Calculated properties

Q: What does r2SCAN+rVV10 give for monoclinic CoC₂N₂S₂ (C2/m) (pressurized to 1.5 GPa)?
A: The magnetic moment is 0.43 μB/atom.

Task: estimate the SCAN+rVV10 result for FeCl4 (Cmmm).
Answer: magnetic moment 0.00 μB/atom